At the GGA-PBEsol level, the In$_{8}$Al(100) surface (space group No. 139) (d$_{slab}$ = 20.3 Å) shows an electronic DOS in a window of about ±0.2 eV centered on the Fermi energy of 0.453 states/eV per atom.

According to HSE, the (100) surface of PtNi6Zn2 (space group C2/m) (7.6 Å film) has a calculated bandgap of 0.00 eV.

At the GGA-PBEsol level, ScPtAl (space group No. 62) shows a ΔE$_{f}$ of -1.14 eV per atom.

At the HSE level, substitutional magnesium on the strontium site (MgSr) in orthorhombic SZO (space group No. 62) (1 in every 8 substituted) shows a calculated largest energy gap near the Fermi level of 5.463 eV and a calculated energy gap between occupied and unoccupied states of 5.463 eV.